{"compound": "zincite (ZnO)", "system": "lithium–nitrogen complex (LiZn–NO), charge -1, spin 1/2, about C3v symmetry, nucleus: Zn with 4 O at 1.97 to 2.00 Å, 2.99 Å from the atom with the most spin", "method": "r²SCAN on HSE06 geometries", "C_Q(⁶⁷Zn) [MHz]": 5.66, "Voronoi spin population of the atom [electrons]": 0.002}